DFT results

| Crystal | Symmetry | Case | Functional | Remark | Result |
|---|---|---|---|---|---|
| otherwise hydrogen-saturated 2×1 silicon (001) surface | - | band of the Si-B stretch of BH2 bonded to Ge and Si (mixed with the skeletal bend at Ge bonded to B and two Si; motion of the slab's own bonds; one mode per cell) at the reacting site after the step BH3(g) → BH2* + H* (at the two atoms of one dimer (bare Si and bare Ge)), lateral cell size 2.4 nm² | r2SCAN+rVV10 | the product may have lower forms | harmonic vibrational frequency 487 cm^-1; harmonic frequency ω of the deuterated analog (D for H) 463 cm^-1 |
| amorphous SiO2 surface with 4.1 OH groups per nm² | - | band of the rock of CH3 bonded to N (mixed with the bend of OH bonded to Si; the 2nd highest in wavenumber of 4 such; one mode per cell) at the reacting site after the step O-H* + O-Hf(C5H5)(NMe2)2* → (O)2Hf(C5H5)(NMe2)* + HNMe2 (earlier: HfCp(NMe2)3 binds at O-H and loses NMe2 as HNMe2), lateral cell size 1.5 nm² | rev-vdW-DF2 | such values missed their lab check in r2SCAN+rVV10; one small patch, and a learned potential made the glass; the product may have lower forms | harmonic vibrational frequency 1123 cm^-1 |
| 4H-SiC | P63mc | interstitial N, 4H polytype, charge 0, Cs symmetry, local vibrational mode: the highest of 4, mainly a stretch of C-N | DFT-r2SCAN | - | harmonic frequency 1331 cm^-1; harmonic frequency ω with nitrogen-15 substituted for the defect's nitrogen-14 atom 1311 cm^-1; harmonic frequency with ¹³C replacing one ¹²C atom 1.38 Å from the defect's N 1305 cm^-1 |
| hydroxylated monoclinic HfO2(-111), with 2.3 terminal OH and 2.3 bridging OH per nm² | - | loss peak (mostly the O-H stretch of OH bonded to Hf) in the infrared difference spectrum (after less before, reacting groups only, field normal to the surface, 20 cm-1 line width) of the step Mo(CO)6 → Mo(CO)5* + CO, 1.3 nm² cell | r2SCAN+rVV10 | such values missed their lab check in r2SCAN+rVV10; the product may have lower forms | harmonic vibrational frequency 3812 cm^-1 |
| monoclinic gallium oxide | - | zirconium substitutional on gallium next to a carbon substitutional on oxygen (Zr_{Ga}–C_{O}), charge -1, at a 6-fold site of Ga and a 4-fold site of O, C1 symmetry, local vibrational mode: the only one, mainly a stretch of Ga-C | DFT-r2SCAN | its lab check passed, but had no case like this | harmonic frequency 928 cm^-1; harmonic vibrational wavenumber after ¹²C → ¹³C isotopic substitution of the defect's C 895 cm^-1 |
| β-Si3N4(0001) with surface densities of 6.0 nm⁻² for NH2 and 6.0 nm⁻² for NH | - | band of the symmetric N-H stretch of weakly hydrogen-bonded NH2 bonded to Si (4 modes per cell) at the reacting site before the step N-MoF5* + N2H4 → N-MoF4(NHNH2)* + HF (earlier: MoF6 binds at N-H and loses F as HF; one surface proton had also moved), lateral cell size 1.5 nm² | DFT-PBEsol | such values missed their lab check in r2SCAN+rVV10 | intensity-weighted band center in the harmonic approximation 3408 cm^-1 |
| AlN(10-10) with all Al on-top sites singly occupied by NH2 and all N on-top sites by H | - | band of the bend of NH bonded to three Al (the higher in wavenumber of 2 such; one mode per cell) at the reacting site after the step N-H* + MoO2Cl2 → N-MoO2Cl* + HCl, lateral cell size 0.9 nm² | r2SCAN+rVV10 | the product may have lower forms | harmonic vibrational frequency 1030 cm^-1; harmonic frequency ω of the deuterated analog (D for H) 777 cm^-1 |
| cubic diamond (carbon) | - | carbon self-interstitial next to a substitutional arsenic dopant (C_{i}–As_{C}), charge 0, Cs symmetry, local vibrational mode: the 2nd highest of 4 found about its light atoms, mostly of atoms other than the defect's C | RPBE at r2SCAN's lattice | the defect's name may not fit its relaxed structure; the defect has a further local mode, which wasn't calculated | harmonic frequency 1619 cm^-1 |
| gaseous PH2F⁻ | - | doublet, anion of: fluorophosphine | ωB97X-D3(BJ) | the ion is at best metastable | harmonic vibrational frequency of mode 1 of 6 (ascending order) 208 cm^-1; harmonic vibrational frequency of mode 2 of 6 (ascending order) 511 cm^-1; harmonic vibrational frequency of mode 3 of 6 (ascending order) 619 cm^-1; harmonic vibrational frequency of mode 4 of 6 (ascending order) 1084 cm^-1; harmonic vibrational frequency of mode 5 of 6 (ascending order) 2383 cm^-1; harmonic vibrational frequency of mode 6 of 6 (ascending order) 2397 cm^-1 |
| ordered Hf0.5Zr0.5O2 | Pc | interstitial hydrogen atom next to a tantalum substitutional on hafnium (H_{i}–Ta_{Hf}), polar orthorhombic phase, Hf and Zr in alternate (001) planes, charge 0, C1 symmetry, local vibrational mode: the 2nd highest of 3 | HSE06 at r2SCAN's lattice | - | harmonic frequency 1279 cm^-1 |
| zinc-blende Si0.5Ge0.5 | - | interstitial hydrogen atom next to a gallium substitutional on silicon (H_{i}–Ga_{Si}), an ordered alloy, charge 0, Cs symmetry, local vibrational mode: the 4th highest of 4 found about its light atoms, mostly of atoms other than the defect's H, in a phonon gap | DFT-r2SCAN | its lab check passed, but had no case like this | harmonic frequency 287 cm^-1 |
| hydroxylated α-Al2O3(0001) (15.3 bridging OH/nm²) | - | band of the O-H stretch of hydrogen-bonded OH bonded to two Al (the 3rd highest in wavenumber of 4 such; one mode per cell) at the reacting site before the step O-H* + O-MoF5* → (O)2MoF4* + HF (earlier: MoF6 binds at O-H and loses F as HF), lateral cell size 1.4 nm² | DFT-PBEsol | such values missed their lab check in r2SCAN+rVV10 | harmonic vibrational frequency 3465 cm^-1 |
| wurtzite gallium nitride | - | nitrogen self-interstitial (N_{i}), charge +2, C1 but nearly Cs symmetry, local vibrational mode: the 2nd highest of 3, mostly of atoms other than the defect's N, in a phonon gap | DFT-r2SCAN | its lab check passed, but had no case like this | harmonic frequency 492 cm^-1; vibrational frequency in the harmonic approximation with an N at 1.19 Å from the defect's N labeled as ¹⁵N rather than ¹⁴N 478 cm^-1 |
| monoclinic zirconia | P21/c | interstitial nitrogen atom (N_{i}), charge +2, C1 symmetry, local vibrational mode: the 2nd highest of 2, an asymmetric O-N-O stretch | PBEsol at r2SCAN's lattice | its lab check passed, but had no case like this | harmonic frequency 933 cm^-1 |
| gaseous Ag(CO)⁻ | - | singlet, in loosely held pieces, anion of: carbonylsilver | ωB97X-D3(BJ) | - | harmonic vibrational frequency of mode 1 of 3 (ascending order) 26 cm^-1; harmonic vibrational frequency of mode 2 of 3 (ascending order) 120 cm^-1; harmonic vibrational frequency of mode 3 of 3 (ascending order) 2192 cm^-1 |
| gaseous IrHF⁺ | - | triplet, cation of: fluorohydridoiridium | ωB97X-D3(BJ) | - | harmonic vibrational frequency of mode 1 of 3 (ascending order) 622 cm^-1; harmonic vibrational frequency of mode 2 of 3 (ascending order) 761 cm^-1; harmonic vibrational frequency of mode 3 of 3 (ascending order) 2432 cm^-1 |